Calculated properties

We ran DFT (PBEsol) on orthorhombic AgNaIn2Te4 (No. 25) and found that its energy per atom referenced to the I-42m atomic arrangement is -2.978 meV/atom.
When triclinic C12H16Cl4N2O6Pt (No. 2) (under an applied pressure of 4 GPa) is calculated with rVV10, the me* is 1.54 m_e.